Simulation summary

PBE0-D3(BJ) predicts that the gas-phase reaction Ga(hfac)3 → Ga(hfac)2 + hfac (hfac: hexafluoroacetylacetonato) (remark: not checked against measurements) has a BDE_298 of 372.9 kJ/mol and a reaction entropy at 298 K and 1 bar of 224 J/(mol K).

transition-state theory on r2SCAN+rVV10 (no better than guessing on published processes) gives the initial uptake of tetrakis(ethylmethylamido)hafnium after the inhibitor aniline (100 Pa; a layer with a one-molecule gap in each cell wherever it stays) on clean W(110) compared with amorphous SiO2 with an OH density of 4.1 nm⁻² (precursor partial pressure 10 Pa) (remark: this method missed its lab check on sticking probabilities; first steps on ideal surfaces, not a film's selectivity; one patch of a glass that a learned potential made; the slab has a lower form; this approach missed its lab check on selectivity; uptake on SiO2 may be too high; uptake on W(110) may be too high) a log10[uptake rate on W(110) / uptake rate on SiO2] at 150 °C of 0.0, a log10[uptake rate on W(110) / uptake rate on SiO2] at 250 °C of 0.0 and a log10[uptake rate on W(110) / uptake rate on SiO2] at 350 °C of 0.0.

r2SCAN ΔSCF on r2SCAN+rVV10 geometries predicts that a surface W atom (bonded to 10 W, and to Cl of the adsorbate; level with the adsorbate-free surface's top heavy atom; one of 8 alike) beside reacted Si(nPr)Cl3 (split into C3H7Si (on W) and 3 × Cl (on W)) on bare W(110) surface (coverage 0.88 × 10¹⁴ cm⁻²) (remark: its lab check passed, but had no case like this; other products may be lower) has a binding energy of the W 4f7/2 photoemission line (zero at the Fermi level, calibrated using one measured line) of 31.23 eV, a tungsten 4f7/2 core-electron binding energy shift (ΔCEBE) from the same level in the substrate of -0.16 eV, an initial-state contribution to the substrate-referenced tungsten 4f7/2 binding-energy shift of 0.01 eV and a core-hole screening contribution to the W 4f7/2 BE shift relative to the substrate signal of -0.17 eV.

optB88-vdW//PBE0-D3(BJ) predicts that the gas-phase reaction SiF2I2 → SiF2 + I2 (remark: not checked against measurements) has a ΔH_rxn at 298 K of 246.7 kJ/mol.

scalar-relativistic ωB97M-V predicts that an isolated neutral Ne–Ne atom pair (ΔE = E_pair − ΣE_atom, lowest electronic state identified) (remark: the same calculation in r2SCAN missed its lab check on noble gases' repulsion below 80 eV) has a pair potential V(r) at r = 2.4 Å of 0.042 eV and a pair potential V(r) at r = 2.6 Å of 0.010 eV.

LAK on r2SCAN geometries gives an In atom (bonded to 5 O; 3.68 Å from the defect) at an O vacancy holding one H (charge -1; as H on metal; the missing O was bonded to 3 In and 1 Ga; nearest metals In at 1.8 Å, In at 2.4 Å, Ga at 2.6 Å, In at 3.5 Å and In at 3.6 Å) in a-InGaZnO (In:Ga:Zn = 2:1:1) (remark: such values missed their lab check, which had only other elements; a learned potential made the glass; it may ionize in a larger cell; metals trap two of the electrons, and in HSE06 such forms are almost never as stable as charge +1; includes a lasting rearrangement of the glass) a ¹¹⁵In quadrupolar coupling constant C_Q of -86 MHz.

ωB97X-D3(BJ) gives gaseous tBuNH2 (name: tert-butylamine) a min. signed Hirshfeld charge on one CH3 unit of -0.01 e, a most positive Hirshfeld charge on a single CH3 group of 0.01 e, a Hirshfeld charge q of the C atom without C–H bonds of 0.02 e and a Hirshfeld partial charge on the NH2 unit of -0.05 e.

RPBE//rev-vdW-DF2 gives the reaction MoOCl4* + Si* → MoOCl3* + SiCl* on Mo/Si-terminated tetragonal MoSi2(110) (remark: this method puts whole depositions too far uphill) a ΔEr (each adsorbed species calculated separately) of -0.52 eV.

DD-r2SCAN predicts that the hydrogen-phosphorus pair (H_{i}–P_{Si}) in 4H-SiC (space group #186) (at the h site of Si, total magnetic moment 0 μ_B for q = +2 and 1 μ_B for q = +1, metastable configuration for q = +2) (remark: one charge is never the lowest (negative U); the pair isn't bound at some charges; one vibration describes it poorly; such barriers missed their lab check, and real ones can be far lower) has a classical activation energy for hole capture at charge +1, from the CC diagram of 0.24 eV.

scalar-relativistic CCSD(T) predicts that an isolated neutral Zn–Bi atom pair (lowest electronic state found, classical scattering, repulsive part of the potential, vs. center-of-mass energy) (remark: not checked against measurements) has a σMT(E = 100 eV) of 4.82 Å² and a σMT(E = 300 eV) of 3.14 Å².

PBEsol gives BaTiO3 (perovskite, 8 f.u.) with Ca-for-Ti substitution (×1) and O vacancy (×1) (zero-stress geometry in P1, lowest-energy atomic arrangement found, axes chosen so that apc ≤ bpc ≤ cpc) (remark: not checked against measurements; a lower form of the perovskite cell exists; functionals give different space groups; the cell is polar, so this may be a frozen ferroelectric's response; includes local shifts around the defects) an ionic contribution to the polarization based on formal charges of 9.8 μC/cm².

r2SCAN+rVV10 gives polar orthorhombic (Pca21) Hf0.5Zr0.5O2 with Sc on 6.25% of the cation sites and compensating vacancies on 1.56% of the O sites ((001) film at -2% biaxial strain, one quasi-random Hf15Zr15Sc2O63 cell) (remark: not checked against measurements) an a of 5.136 Å, a cell length b of 4.939 Å and a cell length c of 5.142 Å.

PBE0-D3(BJ)//ωB97X-D3(BJ) gives the gas-phase dissociative electron attachment e⁻ + CuCp(NMe3) → CuCp⁻ + NMe3 (remark: not checked against measurements; a structure keeps a stray imaginary mode) a thermochemical onset at 0 K of 0.67 eV.

rev-vdW-DF2//r2SCAN+rVV10 gives the reaction Ru(tmm)(CO)3 → C7H5O3Ru* + H* (by C-H scission, on the surface's metal atoms; Ru(tmm)(CO)3 = tricarbonyl(trimethylenemethane)ruthenium) on Ru(0001) + (2×2)-O_hcp at θ = 1/4 (slab cell with a surface area of 1.01 nm²) (remark: r2SCAN+rVV10 missed its lab check on barriers) an energy barrier with respect to the adsorbed state of 1.15 eV and an apparent barrier (transition state vs. separated reactants) of -1.64 eV.

rev-vdW-DF2 predicts that H2O adsorbed on the (110) facet of Al3Ti with Al as the terminating layer (remark: this method missed its lab check on binding energies) has a free energy of adsorption with harmonic vibrational contributions at 200 °C and 10 Pa of 0.56 eV, a free energy of adsorption with harmonic vibrational contributions at 300 °C and 10 Pa of 0.77 eV and a free energy of adsorption with harmonic vibrational contributions at 400 °C and 10 Pa of 0.98 eV.

LDA gives wz-AlN:B (25 at.% of cations) with B in unbroken [0001] columns (zero stress, Al36B12N48 supercell, homogeneous polarization switching via the layered hexagonal phase) a half the switched polarization along c of 146.6 μC/cm².